crystal, system, functional, remark, thermodynamic charge-state transition energy (+3/+2) measured from the valence band top of amorphous Al2O3 [eV], thermodynamic charge-state transition energy (+2/+1) measured from the valence band top of amorphous Al2O3 [eV]
V_O with 2 added H near the a-Al2O3/a-SiO2 interface, "z = 2.6 Å into amorphous Al2O3, with z = 0 at interface 1", hybrid DFT (HSE06), one site in one model; a metastable level; the passivant doesn't stay bonded at the defect; includes a wider rearrangement of the stack; this method missed its lab check, 0.13, 4.66